Simulation summary

| crystal | space group | system | theory | a-axis lattice thermal conductivity [W/mK] | b-axis lattice thermal conductivity [W/mK] | lattice thermal conductivity along [001] [W/mK] |
|---|---|---|---|---|---|---|
| ordered W<sub>0.75</sub>Mo<sub>0.25</sub>Te<sub>1.5</sub>Se<sub>0.5</sub> | P-6m2 | calculated at 600 K | r2SCAN+rVV10 | 16 | 16 | 0.59 |